We ran rev-vdW-DF2 on the band of the bend of CH bonded to two C and Ru (the 2nd highest in wavenumber of 6 such; one mode per cell) at the reacting site after the step RuCp2 → Ru(C5H5)* + C5H5* on pristine Ta(110) slab (1.2 nm² cell) (remark: not checked against measurements; the product may have lower forms) and found that its infrared intensity (per cell, field normal to the surface) is 0.0 km/mol. We ran ωB97M-V/SMD//B3LYP-D4 with 12 explicit outer waters and a learned potential's vibrations on the aqueous conversion of [Cd(C4H4O6)(H2O)5] (capped trigonal prismatic, singlet, ligand bound by 1 alcohol OH and 1 carboxyl O, protonated at alcohol O and coordinated alcohol O) to [Cd(C4H4O6)(H2O)4] (octahedral, singlet, ligand bound by 2 carboxyl O, protonated at alcohol O ×2) (balanced by liquid water; ligand, in any protonation state: L-tartrate) (remark: not checked against measurements; unsure by about 10 kJ/mol) and found that its standard Gibbs energy change at 25 °C is 17.0 kJ/mol. We ran r2SCAN on HSE06 geometries on a H–La defect pair (H(i)–La(Zr)) in m-zirconium(IV) oxide (charge +1, spin 1/2, about C1 symmetry, nucleus: O with 2 Zr at 2.06 to 2.13 Å, 1 O at 2.10 Å and 1 La at 2.35 Å, with the most spin) (remark: a lower, rearranged state exists; in a test radical the isotropic part was over 25% off the all-electron value) and found that its isotropic ¹⁷O hyperfine coupling a is -79.4 MHz and its axial ¹⁷O hyperfine coupling b (A∥ = a + 2b) is -76.7 MHz. We ran rev-vdW-DF2 on the band of the wag of NH2 bonded to Si (3 modes per cell) at the reacting site before the step N-H* + SiMe3(NMe2) → N-SiMe3* + HNMe2 on NH2/H-terminated Si(100)-(2×1) (one of each per dimer, all NH2 on the same side of the dimer row) (1.2 nm² cell) (remark: not checked against measurements) and found that its infrared intensity (per cell, field normal to the surface) is 140 km/mol.